First-principles data

When V2Mo3Cr4 [P-3m1] is calculated with PET-OMat-S (machine-learned potential), the volume is 13.4 Å³ per atom.
We ran LDA on a (100)-oriented Tl2PtCl5Br surface [I4mm, No. 107] (film thickness 13.8 Å) and found that its ionization potential is 7.02 eV.
When Zr replacing Y (ZrY) (next to 3 As and 3 Te) in Y3AsTe2 [P-3m1, No. 164] (1 out of 12) is calculated with SevenNet-l3i5 (machine-learned potential), the ΔE_sub is 1.16 eV.
We ran LDA on Ag2CuInS4 [I-4, No. 82] (remark: doubtful: it includes the strain energy of another functional's geometry) and found that its formation energy is -0.31 eV/atom.
When a neutral Pd vacancy in Sr2PdAl [R3m] (28-atom cell) is calculated with GGA-PBEsol, the density of electronic states g(E) within roughly 0.4 eV on either side of the Fermi level is 0.881 states/eV per atom.
We ran LDA on SrCuNiP2 [I-4m2] and found that its density of electronic states g(E) within roughly 0.4 eV on either side of the Fermi level is 0.328 states/eV per atom.
When CaMgCu [Pbcm, No. 57] is calculated with GGA-PBEsol (remark: without LO-TO splitting), the highest phonon wavenumber at q = 0 (without LO–TO splitting) is 294 cm⁻¹.
We ran PBEsol+U on a neutral Cr vacancy (VCr) in KCrO2 (potassium chromite) [P63/mmc, No. 194] (supercell size: 32 atoms) (remark: not the ground state) and found that its M_tot per cell is 18 Bohr magnetons and its maximum local spin moment is 2.920 Bohr magnetons.
We ran GGA-PBEsol on Cl substituting for P in Ba4GeP [P4/mmm] (1 in 4) and found that its density of electronic states g(E) within roughly 0.4 eV on either side of the Fermi level is 0.711 states/eV per atom.
When a neutral H interstitial in W2Rh3Co3 [P-6m2] (24-atom cell) is calculated with HSE, the density of electronic states g(E) within roughly 0.4 eV on either side of the Fermi level is 0.317 states/eV per atom, the spin polarization near the Fermi level is 9.81 %, the M_tot per cell is 13.25 Bohr magnetons and the maximum local spin moment is 1.847 Bohr magnetons.
When Rb3CrO8 [I-42m] is calculated with GGA-PBEsol, the maximum local spin moment is 0.985 Bohr magnetons.
When ScTiN [Pnma, No. 62] is calculated with LDA (remark: doubtful: it includes the strain energy of another functional's geometry), the formation energy is -1.56 eV/atom.
We ran r²SCAN on a neutral Ag vacancy (VAg) in Au5Ag2 [P-1, No. 2] (Ag-rich limit, 28-atom supercell) and found that its defect formation energy is 0.79 eV.
We ran rVV10 on a neutral Sn-on-Pd antisite in PdSnS4 [C2/m] (36-atom cell, from the pure elements) and found that its defect formation energy is -0.46 eV.
When Pb6Cd2TeSSe6 [I4mm] is calculated with PET-OMAD-S (machine-learned potential), the volume is 27.3 Å³ per atom.
When the (110) surface of Sr2AgBi [Fm-3m] (11.2 Å film) is calculated with optB86b-vdW, the ionization potential is 3.14 eV.